{"compound": "tetragonal CaCuFeGe₂", "space_group": "I4̄m2", "system": "-2.4% biaxial strain in the (001) plane", "method": "SevenNet-l3i5 (machine-learned potential)", "remark": "not the ground state", "total energy per atom referenced to zero strain [meV/atom]": 6.659, "average in-plane normal stress (+ tensile, − compressive) [GPa]": -2.646}
{"compound": "BeTe", "space_group": "F-43m", "system": "+2.4% uniaxial strain along [110], other dimensions held", "method": "PET-MAD-S 1.6 (machine-learned potential)", "total energy per atom referenced to zero strain [meV/atom]": 4.502, "tension-positive uniaxial stress [GPa]": 2.556}
{"compound": "monoclinic In₆S₇ (hexaindium heptasulfide)", "space_group": "P2₁/m", "system": "-1.6% uniaxial strain along [010]", "method": "DFT (PBEsol)", "total energy per atom referenced to zero strain [meV/atom]": 1.407, "tension-positive uniaxial stress [GPa]": -1.232}
{"compound": "monoclinic Ta₅W₂", "space_group": "C2/m", "system": "-1.5% biaxial strain in the (001) plane, other dimensions held", "method": "EAM (force field)", "total energy per atom referenced to zero strain [meV/atom]": 12.19, "average in-plane normal stress (+ tensile, − compressive) [GPa]": -7.765}
{"compound": "Ir4CoAl5", "space_group": "P4/mmm", "system": "+2.4% biaxial strain in the (001) plane", "method": "DFT (PBEsol)", "remark": "doubtful: two programs disagree under PBEsol", "total energy per atom referenced to zero strain [meV/atom]": 18.59}
{"compound": "trigonal Mg₂Ga₂S₅", "space_group": "P3̄m1", "system": "-1% biaxial strain in the (0001) plane", "method": "PET-OMat-S+D3(BJ) (machine-learned potential)", "total energy per atom referenced to zero strain [meV/atom]": 1.765, "average in-plane normal stress (+ tensile, − compressive) [GPa]": -1.457}
{"compound": "orthorhombic In₃Ga₂As₃Sb₂", "space_group": "Imm2", "system": "+1.5% uniaxial strain along [010]", "method": "DFT (PBEsol)", "total energy per atom referenced to zero strain [meV/atom]": 1.403, "tension-positive uniaxial stress [GPa]": 1.079}
{"compound": "trigonal ordered CdS₀.₅Se₀.₅", "space_group": "P3m1", "system": "+2.25% shear strain between [11-20] and [1-100]", "method": "Stillinger-Weber (force field)", "total energy per atom referenced to zero strain [meV/atom]": 1.506, "shear component of the stress tensor [GPa]": 0.817}
{"compound": "rhombohedral B₅PAs₃Sb", "space_group": "R3m", "system": "+3% biaxial strain in the (10-10) plane", "method": "GFN1-xTB (tight binding)", "total energy per atom referenced to zero strain [meV/atom]": 25.36, "average in-plane normal stress (+ tensile, − compressive) [GPa]": 9.490}
{"compound": "orthorhombic Ta₃W₂Mo", "space_group": "Cmmm", "system": "+1% biaxial strain in the (100) plane, other dimensions held", "method": "DFT (r2SCAN)", "remark": "doubtful", "total energy per atom referenced to zero strain [meV/atom]": 5.479}
{"compound": "rhombohedral Si₃Ge₆C", "space_group": "R3m", "system": "-1% uniaxial strain along [0001]", "method": "PET-OMat-S (machine-learned potential)", "total energy per atom referenced to zero strain [meV/atom]": 0.996, "tension-positive uniaxial stress [GPa]": -1.574}
{"compound": "rhombohedral Nb₂PtCo₃", "space_group": "R3̄m", "system": "+2% uniaxial strain along [1-100]", "method": "MACE-MPA-0 (machine-learned potential)", "total energy per atom referenced to zero strain [meV/atom]": 3.639, "tension-positive uniaxial stress [GPa]": 4.233}